Calculations on LuTiO2 (Fm-3m, no. 225) with r²SCAN yield a net moment of 0.25 μB/atom.

With HSEsol, we obtain for AgThNSe (P4/nmm) an energy of formation of -1.44 eV/atom.

Calculations on K2ZrSe3 (Cmc21, no. 36) with PBE yield a net moment of 0.00 μB/atom.

Calculations on Ti2O(PO4)2 (I4/mmm, no. 139) with r²SCAN yield a density of 2.10 g/cm³ and a cohesive energy of 6.02 eV/atom.

Calculations on Pt2RhTe4 (P-3m1) with r2SCAN+rVV10 yield a net moment of 0.00 μB/atom.

Calculations on FeIF (P42/mmc, no. 131) with r2SCAN+U yield a largest atomic moment of 3.38 μB, a magnetisation of 0.00 T and a lead of parallel spins over the best other order of -25.4 meV per magnetic atom.

With r2SCANh, we obtain for Li3B13N14 (P1, no. 1) a computed band gap of 3.85 eV.

With HSE06, we obtain for Ba2Be2HfO6 (R-3m) a computed band gap of 6.33 eV.